We ran r²SCAN+rVV10 on an unsupported (111) nanosheet comprising 4 cationic layers of orthorhombic Pca21-HfO2 (polar along c, added OH⁻/H⁺ ion pairs at 1 per 45 Å² cell, anion on the positive face and cation on the negative) (remark: the same calculation in HSE06 missed its lab check; sensitive to the arrangement of H; the k-mesh can miss a band edge) and found that its bulk-referenced IP on the positive side of the polarization is 7.02 eV and its E_vac − E_VBM(bulk) at the negative polar surface is 6.59 eV.
We ran one-shot HSE06 on r²SCAN+rVV10 orbitals and geometries on an unsupported (010) nanosheet comprising 6 cationic layers of orthorhombic Pca21-ZrO2 (top and bottom surfaces each with 2 NH replacing oxygen per 27 Å² cell, polar direction c) (remark: not checked against measurements; sensitive to the arrangement of H; the k-mesh can miss a band edge) and found that its E_vac − E_VBM averaged over both surfaces is 6.25 eV, its depth of the conduction band minimum below the vacuum level, averaged over both faces is 1.58 eV and its calculated band gap (counting any surface states) is 4.7 eV.
We ran r²SCAN+rVV10 on a free-standing (101) slab of tetragonal (P42/nmc) Hf0.5Zr0.5O2 with 5 cation layers (indexing basis (a, b, c) = (3.6, 3.6, 5.2) Å, interleaved Hf and Zr planes, ε∥ = -1.5% (biaxial), both faces bare) (remark: the same calculation in HSE06 missed its lab check; the k-mesh can miss a band edge) and found that its bulk-referenced IP on the positive side of the polarization is 7.68 eV and its E_vac − E_VBM(bulk) at the negative polar surface is 7.75 eV.
When an isolated slab of 6 cation layers cleaved from bulk rutile TiO2 (P42/mnm) along the (100) plane ((2×2) cell, NH-for-O substitution at a coverage of 3 per 54 Å² on each side) is calculated with r²SCAN+rVV10 (remark: the same calculation in HSE06 missed its lab check; sensitive to the arrangement of H; the k-mesh can miss a band edge), the ionization energy from the bulk VBM at the surface with the higher vacuum level is 6.24 eV and the ionization energy from the bulk VBM at the surface with the lower vacuum level is 6.21 eV.
When a cubic MgO (100) slab model (rock salt, Fm-3m, 8 cation layers, no substrate) (2×2 cell, with 1 × (3 O replaced by 2 N) on each face per 35 Å² cell) is calculated with one-shot HSE06 on r²SCAN+rVV10 orbitals and geometries (remark: this method missed its lab check; the k-mesh can miss a band edge), the E_vac − E_VBM(bulk) averaged over both surfaces is 7.39 eV.
We ran r²SCAN+rVV10 on a free-standing (0001) film of 9 cation layers cut from layered hexagonal (P63/mmc) AlN (indices in the a, b, c = 3.3, 3.3, 4.1 Å setting, adsorbate-free) (remark: not checked against measurements; the k-mesh can miss a band edge) and found that its E_vac − E_VBM averaged over both surfaces is 5.34 eV, its depth of the conduction band minimum below the vacuum level, averaged over both faces is 1.53 eV and its calculated band gap (counting any surface states) is 3.8 eV.
We ran one-shot HSE06 on r²SCAN+rVV10 orbitals and geometries on a free-standing (110) film of 3 cation layers cut from zinc blende (F-43m) GaN (indices in the a, b, c = 4.5, 4.5, 4.5 Å setting, adsorbate-free) (remark: not checked against measurements; the k-mesh can miss a band edge) and found that its E_vac − E_VBM averaged over both surfaces is 6.35 eV, its depth of the conduction band minimum below the vacuum level, averaged over both faces is 3.97 eV and its calculated band gap (counting any surface states) is 2.4 eV.